First-principles data

Within r2SCAN, rhombohedral YMg2Pd9 (R-3m) is found to have a permittivity at 633 nm (ε1) of -9.1 and a permittivity at 633 nm (ε2) of 17.
tetragonal Mg2AgIn (P4/mmm) was studied in r2SCAN, where its permittivity at 633 nm (ε1) equals -25 and its permittivity at 633 nm (ε2) equals 20.
orthorhombic Sc5PtAu2 (Pbam) was studied in r2SCAN, where its permittivity at 633 nm (ε1) equals -1.3 and its permittivity at 633 nm (ε2) equals 16.
Within r2SCAN, rhombohedral Sc2GeTe (R-3m) is found to have a permittivity at 633 nm (ε1) of 4.8 and a permittivity at 633 nm (ε2) of 14.
Sr2Cu3Ga2 (C2/m) was studied in r2SCAN, where its permittivity at 633 nm (ε1) equals -4.3 and its permittivity at 633 nm (ε2) equals 13.
Within r2SCAN, orthorhombic Sc5ZrGa6 (Cmmm) is found to have a permittivity at 633 nm (ε1) of -2.3 and a permittivity at 633 nm (ε2) of 27.
InP3 (R-3m) was studied in r2SCAN, where its permittivity at 633 nm (ε1) equals 19 and its permittivity at 633 nm (ε2) equals 18.
Within r2SCAN, hexagonal La3Mg3Pd2Au (P-62m) is found to have a permittivity at 633 nm (ε1) of -10 and a permittivity at 633 nm (ε2) of 15.
Within r2SCAN, monoclinic La4Ru3C5 (C2/m) is found to have a permittivity at 633 nm (ε1) of 3.8 and a permittivity at 633 nm (ε2) of 15.
MgAg2Zn2Ga2 (C2/m) was studied in r2SCAN, where its permittivity at 633 nm (ε1) equals -22 and its permittivity at 633 nm (ε2) equals 18.
Y3Mg3AgZn2 (P-62m) was studied in r2SCAN, where its permittivity at 633 nm (ε1) equals -14 and its permittivity at 633 nm (ε2) equals 20.
orthorhombic Nb5Ru6Al (Immm) was studied in r2SCAN, where its permittivity at 633 nm (ε1) equals 12 and its permittivity at 633 nm (ε2) equals 33.
Within r2SCAN+rVV10, tetragonal AgSn3Te4 (I4/mmm) is found to have a permittivity at 633 nm (ε1) of -2.9 and a permittivity at 633 nm (ε2) of 37.
Within r2SCAN, cubic Sr4Au (Pm-3m) is found to have a permittivity at 633 nm (ε1) of -9.7 and a permittivity at 633 nm (ε2) of 4.9.
SrSb (P-62m) was studied in r2SCAN+rVV10, where its permittivity at 633 nm (ε1) equals 3.5 and its permittivity at 633 nm (ε2) equals 15.
orthorhombic CaPt2In5 (Immm) was studied in r2SCAN, where its permittivity at 633 nm (ε1) equals -10 and its permittivity at 633 nm (ε2) equals 23.